Simulation summary

We ran hybrid DFT (HSE06) on CaAs2 in Pnma and found that its calculated occupied-unoccupied gap is 0.095 eV. We ran BLYP on Si substituting for N (SiN) (next to 3 Ga and 1 In) in InGa3N2As2 in R3m (sublattice concentration 1/8) and found that its calculated occupied-unoccupied gap is 0.000 eV. When F substituting for O (FO) (next to 1 Cr) in CrIn2SbO8 in Cmmm (sublattice concentration 1/16) is calculated with hybrid DFT (HSE06), the calculated occupied-unoccupied gap is 1.719 eV, the net spin magnetic moment per cell is 3 μ_B and the largest single-site spin moment (m_max) is 1.739 μ_B. We ran DFT (PBEsol) on Br substituting for S (BrS) (site 5 of 5) in MgZn5S5Te in P3m1 (sublattice concentration 1/15) and found that its calculated occupied-unoccupied gap is 0.000 eV. We ran EV93 on Te substituting for Se (TeSe) (next to 2 Sn and 1 Ti) in TiSnSe4 in P2/c (x_Te = 6.25%) and found that its calculated occupied-unoccupied gap is 0.078 eV. We ran hybrid DFT (HSE06) on a neutral Sn-on-Cd antisite in Sc2CdSnO6 in R3 (40-atom cell) and found that its calculated occupied-unoccupied gap is 2.448 eV. When Bi substituting for Cd in Cu2CdGeTe4 in I-42m (1 in 4) is calculated with DFT (PBEsol), the calculated occupied-unoccupied gap is 0.000 eV. When Hg substituting for Zn (HgZn) in Y4ZnSe3 in Pm-3m (sublattice concentration 1/4) is calculated with hybrid DFT (HSE06), the calculated occupied-unoccupied gap is 0.000 eV. We ran DFT-LDA on a neutral Ga-on-In antisite (GaIn) in InGaAs2 in P-4m2 (simulation box of 32 atoms) and found that its calculated occupied-unoccupied gap is 0.000 eV. When HfZrS3Te in P2/m is calculated with SOGGA, the calculated occupied-unoccupied gap is 0.000 eV. We ran hybrid DFT (HSE06) on C substituting for N (CN) (site 5 of 7) in InGa2Al4N7 in R3m (sublattice concentration 1/21) and found that its calculated occupied-unoccupied gap is 0.000 eV and its largest single-site spin moment (m_max) is 0.300 μ_B. We ran hybrid DFT (HSE06) on Ag substituting for Mn (AgMn) (next to 4 Co and 4 Mn) in Mn2CoAl in F-43m (sublattice concentration 1/16) and found that its calculated occupied-unoccupied gap is 0.000 eV.